At the r²SCAN+rVV10 level, Gd on B's site in h-BN [P63/mmc] shows a Bader charge of the Gd atom (defect charge 0) of 1.91 e and a Bader charge of the Gd atom (defect charge -1) of 1.79 e.